Simulation summary

PET-OMAD-S+D3(BJ) (machine-learned potential) run on tin(IV) chloride in P2/c finished: enthalpy of formation = -1.04 eV/atom
DFT-PBEsol run on AlZnFe2Co4 in P4/mmm, 2/2 superlattice finished: enthalpy of formation = -0.16 eV/atom
r2SCAN+rVV10 run on SnSTe, 2D slab finished: enthalpy of formation = -0.20 eV/atom
DFT-PBEsol run on TaO2F in P4/mmm finished: enthalpy of formation = -2.92 eV/atom
rev-vdW-DF2 run on ZrTiSe2S2 in P-3m1, 2/2 superlattice finished: enthalpy of formation = -1.43 eV/atom
DFT-r2SCAN run on Be2YNbSiGe in P-3m1, 2/2 superlattice finished: enthalpy of formation = -0.56 eV/atom
PBE+D3(BJ) run on NbWS4 in P-6m2 finished: enthalpy of formation = -1.04 eV/atom
PET-MAD-S 1.6+D3(BJ) (machine-learned potential) run on CdHgZn2S4 in P3m1, 2 + 2 superlattice finished: enthalpy of formation = -0.77 eV/atom